Simulation summary

[DFT (LDA)] A15 V3Pt [Pm-3n], -2% uniaxial strain along [111]: DOS near EF (about ±0.2 eV) = 1.446 states/eV per atom
[DFT (r2SCAN)] SrPtCuGa₂ [#129], biaxial ε∥ = +1.5%, (001) plane (remark: doubtful): DOS near EF (about ±0.2 eV) = 0.448 states/eV per atom
[hybrid DFT (HSE06)] Mg₆CdAl [#123]: DOS near EF (about ±0.2 eV) = 0.349 states/eV per atom
[WC] LaAgAuGa₂ [#129]: DOS near EF (about ±0.2 eV) = 0.600 states/eV per atom
[DFT (LDA)] Sc₂CdGa₂ [#127]: DOS near EF (about ±0.2 eV) = 0.665 states/eV per atom
[optB88-vdW] HfZrSnSe₆ [#156], 1.5 GPa: DOS near EF (about ±0.2 eV) = 0.414 states/eV per atom
[DFT (LDA)] fcc Ir [Fm-3m], +3% biaxial strain in the (110) plane, other dimensions held: DOS near EF (about ±0.2 eV) = 0.973 states/eV per atom, mean magnitude of the group velocity on the Fermi surface = 7.482 10⁵ m/s, ΔE vs. the undeformed cell = 69.47 meV atom⁻¹, mean biaxial stress (tension positive) = 24.80 GPa
[MVS] LaRu₂GeSi [#107]: DOS near EF (about ±0.2 eV) = 0.422 states/eV per atom
[DFT (PBEsol)] YRu₂Zn₃ [#191]: DOS near EF (about ±0.2 eV) = 0.714 states/eV per atom, polycrystalline shear modulus in the Voigt-Reuss-Hill approximation = 50.74 GPa, Hill-averaged Young's modulus = 135.9 GPa, second-order elastic constant C11 = 184.1 GPa, second-order elastic constant C12 = 115.8 GPa, second-order elastic constant C13 = 100.4 GPa
[DFT (r2SCAN)] CdRuNi₂C [#123], +1.5% uniaxial strain parallel to [100]: DOS near EF (about ±0.2 eV) = 0.382 states/eV per atom, ΔE vs. the undeformed cell = 1.985 meV atom⁻¹, uniaxial tensile stress (negative in compression) = 3.431 GPa
[hybrid DFT (HSE06)] TaV₅Rh₂ [#115] (remark: doubtful: the average over energy may be far from the value at the Fermi level itself, and can even change the other way): DOS near EF (about ±0.2 eV) = 0.298 states/eV per atom
[DFT (PBEsol)] Zr3TaIn2C2 [P3m1]: DOS near EF (about ±0.2 eV) = 0.347 states/eV per atom, polycrystalline shear modulus in the Voigt-Reuss-Hill approximation = 87.90 GPa, Hill-averaged Young's modulus = 217.5 GPa, second-order elastic constant C11 = 249.3 GPa, second-order elastic constant C12 = 61.04 GPa, second-order elastic constant C13 = 95.49 GPa
[SCAN+rVV10] Ni₅GaP [#123], biaxial ε∥ = +1.6%, (100) plane: DOS near EF (about ±0.2 eV) = 0.182 states/eV per atom
[DFT (r2SCAN)] Ag₇Bi₃ [#12]: DOS near EF (about ±0.2 eV) = 0.338 states/eV per atom
[LDA+SOC] 1T-VTe2 [P-3m1], +3% biaxial strain in the (0001) plane, other dimensions held: DOS near EF (about ±0.2 eV) = 0.905 states/eV per atom, maximum site-projected spin moment = 0.851 μB, maximum magnitude of the site-projected orbital moment = 0.005 μB
[DFT (r2SCAN)] Hf2PtSi2 [C2/m], on the lattice of Hf2NiSi2: DOS near EF (about ±0.2 eV) = 0.427 states/eV per atom, polycrystalline shear modulus in the Voigt-Reuss-Hill approximation = 74.50 GPa, Hill-averaged Young's modulus = 201.4 GPa, ν_VRH = 0.352, polycrystalline longitudinal sound velocity = 4.992 km/s, isotropic aggregate VS = 2.388 km/s